A neutral Ca vacancy in AlAu3Ca2Ga4 [P-4m2] (supercell size: 30 atoms) was studied in BEEF-vdW, where its near-Fermi-level density of states (DOS, window half-width ≈ 0.4 eV) equals 0.438 states/eV per atom.
Zr2IrNi3Si4 [P-4m2] was studied in r²SCAN+SOC, where its near-Fermi-level density of states (DOS, window half-width ≈ 0.4 eV) equals 0.381 states/eV per atom.
Within hybrid DFT (HSE06), a substitutional Pb impurity at the Ag site in AgPdY2 [Fm-3m] (25% Pb substitution) is found to have a near-Fermi-level density of states (DOS, window half-width ≈ 0.4 eV) of 0.551 states/eV per atom.
Within AM05, La2Ni2Sn [P4/mbm] is found to have a near-Fermi-level density of states (DOS, window half-width ≈ 0.4 eV) of 0.744 states/eV per atom.
A substitutional Au impurity at the Cd site (site 2 of 3) in Cd5HgO6 [C2/m] (1/15 substitution) was studied in DFT (r2SCAN), where its near-Fermi-level density of states (DOS, window half-width ≈ 0.4 eV) equals 0.082 states/eV per atom.
A substitutional Pb impurity at the Sb site in GaSb3Te4Y8 [R-3m] (1/6 substitution) was studied in optB88-vdW, where its near-Fermi-level density of states (DOS, window half-width ≈ 0.4 eV) equals 0.309 states/eV per atom.
Within DFT-PBEsol, a substitutional In impurity at the Zn site in PtTi5Zn2 [C2/m] (1/8 substitution) is found to have a near-Fermi-level density of states (DOS, window half-width ≈ 0.4 eV) of 1.183 states/eV per atom.
Within DFT (r2SCAN), a substitutional Zr impurity at the Y site (site 1 of 2) in As5PY6 [C2/m] (1/18 substitution) (remark: doubtful) is found to have a near-Fermi-level density of states (DOS, window half-width ≈ 0.4 eV) of 0.126 states/eV per atom.
Within HISS, Ba4Sr2AlGaO2 [I4/mmm] is found to have a near-Fermi-level density of states (DOS, window half-width ≈ 0.4 eV) of 0.490 states/eV per atom, an isotropic shear modulus μ (Hill approximation) of 23.70 GPa, a Hill-averaged Young's modulus of 58.64 GPa, a highest Γ-point phonon frequency of the simulation cell of 368.6 1/cm, a Poisson's ratio ν_H in the Hill approximation of 0.237 and a speed of sound (longitudinal, polycrystalline) of 3.863 km s⁻¹.
Within DFT (LDA), a neutral Au vacancy (site 3 of 3) in Sr2Au4ZnGe3 [P-4m2] (30-atom cell) is found to have a near-Fermi-level density of states (DOS, window half-width ≈ 0.4 eV) of 0.397 states/eV per atom.
Within MS0, a substitutional Pt impurity at the Cu site in CCoCuLa2 [P4/mmm] (1/6 substitution) is found to have a near-Fermi-level density of states (DOS, window half-width ≈ 0.4 eV) of 0.541 states/eV per atom.
Cl substituting for N (site 3 of 3) in Ti4Nb2CN5 [C2/m] (1 in 15) was studied in DFT (r2SCAN), where its near-Fermi-level density of states (DOS, window half-width ≈ 0.4 eV) equals 0.403 states/eV per atom.
CrMg6NiO8 [P4/mmm] was studied in DFT-PBEsol, where its near-Fermi-level density of states (DOS, window half-width ≈ 0.4 eV) equals 0.156 states/eV per atom, its near-E_F spin polarization equals -29.62 % and its maximum spin magnetic moment on a single atom equals 2.866 μ_B.
A neutral In-on-Ni antisite defect (next to 8 In and 3 Ni) in AgIn9Ni5 [P31m] (supercell size: 30 atoms) was studied in DFT-PBEsol, where its near-Fermi-level density of states (DOS, window half-width ≈ 0.4 eV) equals 0.280 states/eV per atom.
Ba5Ca4Sr4 [P-1] was studied in HISS, where its near-Fermi-level density of states (DOS, window half-width ≈ 0.4 eV) equals 1.105 states/eV per atom.
Within DFT (r2SCAN), Ge substituting for In in Sc3In2Al [P4/mmm] (1 in 8) is found to have a near-Fermi-level density of states (DOS, window half-width ≈ 0.4 eV) of 0.769 states/eV per atom.
Within hybrid DFT (HSE06), Nb8Pt [Fmmm] is found to have a near-Fermi-level density of states (DOS, window half-width ≈ 0.4 eV) of 0.696 states/eV per atom.
Ga substituting for Mn (11-fold site) in Mn2Ge [P63/mmc] (1 in 24) was studied in DFT (r2SCAN), where its near-Fermi-level density of states (DOS, window half-width ≈ 0.4 eV) equals 0.553 states/eV per atom, its near-E_F spin polarization equals -27.70 %, its net spin magnetization integrated over the cell equals 74.44 μ_B and its maximum spin magnetic moment on a single atom equals 3.571 μ_B.
Hf2Ta4Si3Ge [Amm2] was studied in AM05, where its near-Fermi-level density of states (DOS, window half-width ≈ 0.4 eV) equals 0.309 states/eV per atom.
A neutral Ca vacancy in ordered Ba0.5Ca0.5GaSi [P63/mmc] (supercell size: 36 atoms) was studied in DFT (LDA), where its near-Fermi-level density of states (DOS, window half-width ≈ 0.4 eV) equals 0.360 states/eV per atom.
A neutral Au vacancy (site 2 of 5) in Au12CuIn3 [P4/mmm] (supercell size: 32 atoms) was studied in DFT-PBEsol, where its near-Fermi-level density of states (DOS, window half-width ≈ 0.4 eV) equals 0.330 states/eV per atom.
Within r²SCAN+SOC, a neutral Rh vacancy (site 3 of 3) in IrMo2Rh5 [Amm2] (supercell size: 32 atoms) is found to have a near-Fermi-level density of states (DOS, window half-width ≈ 0.4 eV) of 0.752 states/eV per atom.
Within hybrid DFT (HSE06), AgLa3Mg2 [C2/m] is found to have a near-Fermi-level density of states (DOS, window half-width ≈ 0.4 eV) of 0.827 states/eV per atom.
La6NbO12 [R-3] was studied in hybrid DFT (HSE06), where its near-Fermi-level density of states (DOS, window half-width ≈ 0.4 eV) equals 0.712 states/eV per atom.